Simulation summary

crystal & symmetry & system & theory & remark & result \\
\hline
Nb4Mo & I4/m, No. 87 & - & DFT (r2SCAN) & - & ρλ figure of merit for c-axis transport 4.365 10⁻¹⁶ Ω m² \\
Au3CuAg2 & C2/m, No. 12 & uniaxial strain ε = +1.5% along [010] & DFT (r2SCAN) & - & frequency of the lowest Γ-point optical mode (negative values denote imaginary frequencies) 59.99 1/cm \\
Cu2ZnSnSe4 & I-42m & -0.8% uniaxial strain along [110] & PBEsol+U & - & E(ε) − E(0) 0.339 meV/atom; uniaxial stress (+ tensile, − compressive) -0.589 GPa \\
fluorite-type NiSi2 & - & - & OFR2 & - & average DOS within approximately ±0.4 eV of the Fermi level 0.274 states/eV per atom \\
RbAlPH & P63mc, No. 186 & - & DFT-LDA & - & stiffness matrix element C13 23.26 GPa; stiffness matrix element C33 61.52 GPa; stiffness matrix element C44 28.86 GPa; ν (Hill average) 0.243; aggregate compressional wave velocity VP 5.310 km s⁻¹; polycrystalline shear wave velocity 3.095 km s⁻¹ \\
ZrZnIn & P63/mmc, No. 194 & - & r2SCAN+rVV10 & - & formation energy per atom -0.21 eV/atom \\
Ca4PBiBr2 & P2/m, No. 10 & - & DFT (r2SCAN) & - & volumetric mass density 3.862 g/cm³; ⟨dNN⟩ 2.991 Å; cell length a 7.563 Å; lattice parameter b 4.404 Å; lattice parameter c 7.702 Å; ∠(a, c) of the conventional cell 110.1 deg \\
ZrMoZn4 & F-43m, No. 216 & (111) plane strained biaxially by +1%, remaining dimensions unchanged & PET-OMat-S (machine-learned potential) & - & E(ε) − E(0) 2.874 meV/atom; half-trace of the in-plane stress tensor (compression negative) 2.885 GPa \\
Ca2YS3 & P-3m1, No. 164 & uniaxial strain ε = -1.5% along [0001] & hybrid DFT (HSE06) & - & computed band gap 0.00 eV \\
zinc-blende Sn0.5Ge0.5 & - & - & PBEsol+SOC & - & average DOS within approximately ±0.4 eV of the Fermi level 0.069 states/eV per atom; mixing energy relative to Ge and Sn in the Fd-3m structure 26.31 meV/atom \\
Hf2ZrTaN4 & Pmm2, No. 25 & - & DFT (PBEsol) & - & frequency of the lowest Γ-point optical mode (negative values denote imaginary frequencies) 125.8 1/cm \\
CaNbSbO6 & Cm, No. 8 & - & DFT (r2SCAN) & - & volumetric mass density 4.678 g/cm³; ⟨dNN⟩ 1.939 Å; cell length a 10.05 Å; lattice parameter b 3.850 Å; lattice parameter c 7.235 Å; ∠(a, c) of the conventional cell 117.2 deg \\
SrPb2Se3 & P-3m1, No. 164 & - & PET-MAD-S 1.6 (machine-learned potential) & - & average volume per atom 30.0 Å^3/atom \\
Sr2CdO3 & Imm2, No. 44 & (001) plane strained biaxially by +2.4%, remaining dimensions unchanged & hybrid DFT (HSE06) & doubtful: the cells may differ in a second way, such as a distortion that only some of them made, so their differences needn't come from the stated change; without LO-TO splitting & ω_max(Γ) 452 1/cm \\
ordered Rb0.5K0.5O & C2/c, No. 15 & uniaxial strain ε = +2.25% along [001] & PET-MAD-S 1.6+D3(BJ) (machine-learned potential) & - & frequency of the lowest Γ-point optical mode (negative values denote imaginary frequencies) 67.34 1/cm \\
InGa3P3As & P3m1 & - & hybrid DFT (HSE06) & without LO-TO splitting & ω_max(Γ) 383 1/cm \\